[HSE03] BiAsSe2Te, 2D slab (remark: doubtful): ionisation energy = 6.1 eV
[PW91] BaBrI, 2D slab (remark: doubtful): ionisation energy = 7.1 eV